Compound; Symmetry; System; Method; Remark; Result
pre-perovskite lead titanate; -; neutral oxygen vacancy defect, Wyckoff site 8h, x = 0.21, y = 0.33, z = 0, oxygen-rich growth; DFT (r2SCAN); -; E_f 4.65 eV
monoclinic In2MoO10Te2; P21/c; antimony atom occupying a tellurium lattice site, at (0.19, 0.19, 0.47), Wyckoff 4e, for the growth condition that minimizes the defect's E_f; r²SCAN+rVV10 with HSE06 band edges; -; defect formation energy at mid-gap 1.11 eV
orthorhombic hafnium oxide; Pca21; defect pair of a silicon atom occupying a hafnium lattice site and an aluminum atom occupying a hafnium lattice site; PBE0; -; "binding energy of the complex (positive if bound) for Al_Hf^0 + Si_Hf^0 -> (Al_Hf-Si_Hf)^0 0.69 eV; binding energy of the complex (positive if bound) for Al_Hf^-1 + Si_Hf^0 -> (Al_Hf-Si_Hf)^-1 0.72 eV; binding energy of the complex (positive if bound) for Al_Hf^-1 + Si_Hf^-2 -> (Al_Hf-Si_Hf)^-3 0.38 eV"
trigonal Cr2MoO9Sr3; P-3m1; (10-10) facet, terminated by a half-occupied layer of O, with SrCrO, 2 O and SrMoO beneath; r²SCAN+U; -; shift of the outer O atoms toward the vacuum, relative to the slab midplane 0.35 angstrom
α-AlF3; R-3c; Al vacancy, in the growth that favours it most; r²SCAN with HSE06 band edges; -; defect formation energy at mid-gap 2.47 eV
monoclinic Rh2Te6V; C2/m; -; r²SCAN+rVV10; -; "exfoliation energy 23.0 meV Å⁻²; exfoliation energy per atom 91 meV per atom; exfoliation energy relative to a lower-energy bulk stacking 23.4 meV Å⁻²"
monoclinic lanthanum oxysulfate; C2/c; carbon atom occupying an oxygen lattice site, on the 8f position with (x, y, z) = (0.09, 0.37, 0.79); DD-RSH-CAM; further charges may be stable; "(+2/+4) charge transition level above the VBM 3.19 eV; (+2/+4) charge transition level below the CBM 5.36 eV; (−1/+2) charge transition level above the VBM 4.31 eV; (−1/+2) charge transition level below the CBM 4.24 eV; (−2/−1) charge transition level above the VBM 4.77 eV; (−2/−1) charge transition level below the CBM 3.78 eV"
LiBa2Cu3O6; Fmmm; (001) surface, ending in half a plane of Ba over 2 O, from the bulk band edges; hybrid DFT (HSE06); -; valence band maximum below the vacuum level 2.83 eV
alpha-copper pyrophosphate; -; (10-1) facet, O-terminated, with O (out of CuO), O (out of PO), P (out of PO), Cu (out of CuO) and O beneath, from the bulk band edges; DFT (r2SCAN); -; E_vac − E_CBM 6.47 eV
wolframite-type ScNbO4; P2/c; W on Nb's site; DD-RSH-CAM; -; "zero-phonon line (ZPL) for hole capture at q = 0 4.42 eV; dFC (hole capture, initial charge state 0) 1.07 eV; mean phonon energy Eph for capture of a hole by the 0 charge state 93 meV; lower limit of the Huang-Rhys parameter for hole capture at q = 0 11.5; classical hole capture barrier from the configuration coordinate diagram (initial charge 0) 2.62 eV; PL peak position for radiative hole capture by the 0 charge state 3.35 eV"
orthorhombic IrSi2Y; Immm; (001) facet, terminated by a half-occupied layer of Y, with 2 Si beneath; DFT (r2SCAN); -; WF 2.67 eV
layered LiO2Rh; R-3m; (10-17) facet, terminated by a half-occupied layer of Li, with O beneath; DFT (r2SCAN); -; shift of the outer Li atoms toward the vacuum, relative to the slab midplane -0.21 angstrom
A15 BiNb3; -; (110) facet, Nb-terminated, with Nb and Nb beneath; DFT (r2SCAN); -; WF 3.58 eV
Ba(PF6)F; P-1; Cl on F's site, site 2i at 0.28 0.59 0.59; r²SCAN with HSE06 band edges; further charges may be stable; "(+1/+2) charge transition level above the VBM 1.44 eV; (+1/+2) charge transition level below the CBM 7.24 eV; (0/+1) charge transition level above the VBM 1.86 eV; (0/+1) charge transition level below the CBM 6.83 eV"
orthorhombic ordered Rb0.5Li0.5Br; Cmcm; (001) facet, terminated by a half-occupied layer of Br, with RbLiBr beneath, from the bulk band edges; r²SCAN+rVV10; -; valence band maximum below the vacuum level 7.39 eV
orthorhombic Ba2In5P5; Pnma; (100) facet, Ba-terminated, with Ba and P beneath, from the bulk band edges; r²SCAN+rVV10; -; valence band maximum below the vacuum level 2.21 eV